First-principles data

| crystal | symmetry | functional | result |
|---|---|---|---|
| C16H12FNO3 | P-1 | r²SCAN+rVV10 | V_zz at the N nucleus -6.03 ×10²¹ V/m²; electric field gradient asymmetry η at the nitrogen nucleus 0.31; unsigned quadrupole coupling constant (QCC) of N 2.98 MHz; highest N NQR frequency 2.47 MHz; V_zz at the F nucleus 27.0 ×10²¹ V/m²; electric field gradient asymmetry η at the fluorine nucleus 0.23 |
| As1 Ba2 Ga1 Ge1 | P21/m | HSE06 | calculated lowest direct bandgap 0.51 eV; calculated band gap with SOC 0.26 eV; calculated smallest direct gap including spin–orbit coupling (SOC) 0.52 eV |